Calculated properties

With r2SCAN, we obtain for a near-interface H_i at the GaAs(110)/HfO₂ interface (0.0 Å into the GaAs from interface 2, the lower (110) face of GaAs against HfO2, bonded to 1 H at charge +1, bonded to 1 Hf at charge -1, Fermi level at the VBM of GaAs, against H2 molecules) (remark: one site in one model; not checked against measurements) a defect formation energy E_f for q = -1 of 1.38 eV.

Calculations on a short-circuited Au(001)/PbZr₀.₅Ti₀.₅O₃(001)/Au(001) capacitor with a tetragonal P4mm film (16 cation planes thick, ending in (Zr,Ti)O2 below and PbO above, ordered alloy, fcc Au strained to fit the film, abrupt single-domain model, polarized toward the top interface, at the interface that the polarization points away from) with r2SCAN+rVV10 (remark: not checked against measurements) yield an area-normalised count of contacts from film titanium to electrode gold of 12.6 per nm², a minimum d(Ti–Au) across the interface (film Ti, electrode Au) of 3.24 Å and a mean interfacial bond length between film Ti and electrode Au of 3.27 Å.

With LDA, we obtain for the polar Pca2₁ phase of Hf₀.₅Zr₀.₅O₂ with 9.38 cat.% Sc and 9.38 cat.% V (at zero stress, single quasirandom Hf₁₃Zr₁₃Sc₃V₃O₆₄ supercell without domain walls, tensor axes: 1 long axis, 3 along P (P = 0 in fluorite)) (remark: not checked against measurements; functionals disagree widely) a stress-form piezoelectric constant (e33) of -1.63 C/m².

Calculations on Sb on Se's site in Ge4SeS3 [P-1] (an ordered alloy) with DD-RSH-CAM (remark: a further charge may be stable; this method missed its lab check) yield a lower limit of the stable charge states of -1 e.

With DD-PBE0 on r2SCAN geometries, we obtain for amorphous InGaZnO₄ with one added Pd atom (EF = (E_VBM + E_CBM)/2) (remark: not checked against measurements; a learned potential made the glass) a preferred charge state of 2 e.

Calculations on the reaction cyclo[C(CH3)CH2CH2CH2CH2]* → cyclo[C(CH3)CH2CH2CH2CH]* + H* on Ir(100) with harmonic transition-state theory on optB88-vdW//rev-vdW-DF2 (remark: the same calculation in rev-vdW-DF2 missed its lab check on barriers) yield a log₁₀ of the forward rate constant kf (s⁻¹) at 200 °C of 10.2, a log₁₀ of the forward rate constant kf (s⁻¹) at 300 °C of 10.6, a log₁₀ of the forward rate constant kf (s⁻¹) at 400 °C of 11.0 and a lg(k_rev/s⁻¹) at 300 °C, site-normalised, unit coverages of 4.3.

With r2SCAN ΔSCF on r2SCAN+rVV10 geometries, we obtain for a V atom (in C3H7O2V; bonded to 2 O, and to 2 O of the surface) of the adsorbed product of the step O-VO(OiPr)2* + H → O-VO(OiPr)* + iPrOH (earlier: VO(OiPr)3 binds at O-H and loses OiPr as iPrOH) on (101) face of alpha-cristobalite SiO₂ carrying 4.9 hydroxyls per square nanometre as single silanols (areal coverage of 0.61 per square nanometer) (remark: its lab check passed, but had no case like this; its calibration, in a metal, may not carry over; the product may have lower forms; about the mean of a spin-split line; less sure for a transition metal in a compound) a BE(V 2p3/2) relative to E_vac of the surface prior to adsorption (single-line experimental calibration) of 521.48 eV.

With BEEF-vdW on rev-vdW-DF2 geometries, we obtain for an ordered monolayer of the carboxylic acid C7H5F9O2 (R-COOH → RCOO* + ½ H2, R = 1H,1H,2H,2H-perfluorohexyl) on bare Pt(111) substrate (2.5 molecules/nm², 1 per cell) (remark: this kind of calculation missed its lab check; such changes were mostly too negative) a work function shift relative to the uncoated surface of -0.03 eV.